Task: estimate the DFT-LDA result for LaYO3 (P-3m1) (+1.6% biaxial strain in the (0001) plane).
Answer: strain energy 5.814 meV atom⁻¹ and average in-plane normal stress (+ tensile, − compressive) 4.015 GPa

Q: What does r2SCAN meta-GGA give for pyrite-type RuS2 (Pa-3) (-0.75% biaxial strain in the (001) plane)?
A: The strain energy is 2.751 meV atom⁻¹ and the average in-plane normal stress (+ tensile, − compressive) is -3.729 GPa.

Task: estimate the r²SCAN+SOC result for In₅AlSb₆ (Cm) (+1.5% uniaxial strain along [010]).
Answer: strain energy 1.410 meV atom⁻¹ and uniaxial stress (+ tensile, − compressive) 0.840 GPa

Task: estimate the PET-OMat-S (machine-learned potential) result for Ruddlesden-Popper strontium orthotitanate (I4/mmm) (+2% uniaxial strain along [100]).
Answer: strain energy 3.207 meV atom⁻¹ and uniaxial stress (+ tensile, − compressive) 3.621 GPa